{"compound": "H_i near the SiO₂/4H-SiC interface, polar (0001) and (000-1) faces", "system": "4.7 Å into the 4H-SiC from interface 2, the C face, (000-1), of 4H-SiC against SiO2, bonded to 1 C + 1 Si at charge +1, bonded to 3 Si at charge -1", "method": "HSE06", "remark": "one site in one model; a metastable level; this method missed its lab check", "transition level above valence band of 4H-SiC (+1/0) [eV]": 2.36, "transition level below conduction band of 4H-SiC (+1/0) [eV]": 0.77, "transition level above valence band of amorphous SiO2 (+1/0) [eV]": 4.78, "transition level below conduction band of amorphous SiO2 (+1/0) [eV]": 2.69, "transition level above valence band of 4H-SiC (0/-1) [eV]": 1.23, "transition level below conduction band of 4H-SiC (0/-1) [eV]": 1.90}